hafnium zirconate (No. 14) by MACE-MPA-0 (machine-learned potential) → E − E(Pc) 31.74 meV/atom